DFT results

We ran DD-PBE0 on hydrogen interstitial in low-density a-InGaZnO4 with a density of 5.53 g cm⁻³ (model 5 (168 atoms/cell), Fermi level at EC, reservoir ½H2) (remark: a learned potential made the glass; the activation energy is too high, to judge by measurements) and found that its sum of the lowest formation energy and the long-range migration barrier, charge +1 is 0.73 eV.